First-principles data

Cu2InMg, film, in (110) orientation,, ca. 11 Å thick, outermost copper exchanged for zinc by PBEsol (remark: doubtful) -> work function 4.17 eV
(110)-oriented tetragonal PtSc2Sn surface [P4/mmm, No. 123], thickness t = 9.3 Å by r2SCAN -> work function 3.76 eV
(001)-oriented triclinic Ag5In2Sn2 surface [P-1, No. 2], thickness t = 11.2 Å by HSE06 (remark: doubtful) -> work function 3.99 eV
(101)-oriented tetragonal Mo4Si3W surface [I4/mcm, No. 140], thickness t = 8.7 Å by PBEsol -> work function 4.54 eV
(110)-oriented tetragonal Mg3Ni4Ti surface [P4/mmm, No. 123], thickness t = 6.3 Å by HSE06 -> work function 4.09 eV
MoNi8 [I4/mmm], (100) surface, 3.7 Å film by AM05 -> work function 4.38 eV
HfTiGe [I4/mmm], (001) surface, 22.1 Å film by PBEsol -> work function 3.41 eV
(010)-oriented orthorhombic GeNb5 surface [Cmmm, No. 65], thickness t = 20.3 Å by r2SCAN -> work function 4.86 eV
(110)-oriented cubic MnTa surface [Pm-3m, No. 221], thickness t = 12.8 Å by LDA -> work function 4.90 eV
(100)-oriented tetragonal Ba2CaO6Re surface [I4/m, No. 87], thickness t = 8.8 Å by r²SCAN+SOC -> work function 2.79 eV
(010)-oriented orthorhombic GePtZr surface [Pnma, No. 62], thickness t = 7.9 Å by PBEsol -> work function 4.43 eV
(010)-oriented monoclinic MgN6Sc5 surface [C2/m, No. 12], thickness t = 14.2 Å by HISS -> work function 4.36 eV
(11-20)-oriented CHf2Pb MAX phase surface, thickness t = 6.7 Å by EV93 -> work function 3.10 eV
Nb4InTe4Se4 [F-43m], (001) surface, 16.5 Å film by BEEF-vdW -> work function 5.17 eV
(001)-oriented cubic Nb4SbSe8 surface [F-43m, No. 216], thickness t = 15.8 Å by PBEsol -> work function 4.74 eV
(100)-oriented tetragonal NbPd8 surface [I4/mmm, No. 139], thickness t = 4.1 Å by PBEsol -> work function 4.81 eV
Rh3Sn4, film, in (100) orientation,, ca. 12 Å thick, outermost rhodium exchanged for cobalt by HSE06 (remark: doubtful) -> work function 3.98 eV
Ti3Co2Au3 [P-62m], (10-10) surface, 5.9 Å film by HSEsol -> work function 4.15 eV
Ag3Au4Pd, film, in (100) orientation,, film thickness ca. 10 Å, Miller indices {110} in the underlying tetragonal lattice, Li substitution at the outermost Ag positions by PBEsol -> work function 4.37 eV
FePd3Cu [Cmcm], (100) surface, 5.8 Å film by r²SCAN+rVV10 -> work function 4.83 eV
(110)-oriented cubic Fe2GaMn surface [Fm-3m, No. 225], thickness t = 4.0 Å by HSE06 (remark: not the ground state; doubtful) -> work function 4.46 eV
CaTaGe [P4/nmm], (101) surface, 10.8 Å film by r2SCAN -> work function 2.37 eV
(110)-oriented cubic AuTiZn2 surface [F-43m, No. 216], thickness t = 8.8 Å by HSE06 -> work function 4.52 eV
Co3Nb2Sn, film, in (10-10) orientation,, roughly 9 angstroms thick, using the ordered phase's crystallographic axes, outermost cobalt atoms replaced by nickel by HSE06 -> work function 4.27 eV